HSE06 run on Ga4GeSb2Se (I-42m) finished: computed VBM–CBM gap = 0.7 eV